| Compound | System | Method | Si–O_LG distance (LG: leaving group) [Å] | Imaginary-mode frequency ν_i (magnitude) [cm⁻¹] |
|---|---|---|---|---|
| fourth transition state in the aqueous cleavage of the Si-O bond of Si(NH2)3-OSiH3 (a cluster model of silicon oxynitride) by F⁻ with NH4⁺ | 3 further explicit waters, etchant at 1 mol/L, its parts already together, associative path; at this point: Si-O breaks | B3LYP-D4/C-PCM | 2.781 | 63 |
| the third transition state in the aqueous cleavage of the Si-O bond of SiF3-OSiH3 (a cluster model of SiO2) by H3PO4 | no further explicit waters, etchant at 1 mol/L, associative path; at this point: Si-O breaks | B3LYP-D4/C-PCM | 2.387 | 48 |